Calculated properties

formula & space group & case & method & V/N [Å³ per atom] \\
\hline
AlAs$_{7}$Ga$_{7}$P & Cm & - & PBE+D4 & 22.6 \\
C$_{2}$Se$_{2}$Zn & Pc & -2.4% biaxial strain in the (010) plane & DFT (PBEsol) & 14.6 \\
F$_{6}$LiNa$_{2}$Sc & Fm$\bar{3}$m & - & PET-MAD-S 1.6 (machine-learned potential) & 12.3 \\
ordered Ge$_{0.875}$Sn$_{0.125}$ & P3m1 & - & DFT (PBE) & 25.4 \\
HfNbO4 & P21/c & - & DFT (PBE) & 12.4 \\
InPd & Pm$\bar{3}$m & -1.5% uniaxial strain along [001] & PET-MAD-S 1.6 (machine-learned potential) & 17.5 \\
Ag$_{6}$Mg & I4/mmm & -0.5% uniaxial strain along [100] & vdW-DF-cx & 17.2 \\
Al$_{2}$As$_{4}$BGa & P$\bar{4}$2m & -1.2% biaxial strain in the (001) plane & MACE-MPA-0 (machine-learned potential) & 20.8 \\